Computed values

Crystal, Space group, Method, Remark, Formation enthalpy [eV atom⁻¹]
trigonal HfNbPtS₆, "P3m1, #156", DFT-PBEsol, doubtful: it includes the strain energy of another functional's geometry, -1.08
trigonal LaAl₂B₂, "P-3m1, #164", DFT-r2SCAN, -, -0.20
MoPt2Cu, P4/mmm, MS-B86bl, -, -0.33
trigonal Ta₄Nb₂C₃, "P3m1, #156", DFT-r2SCAN, -, -0.70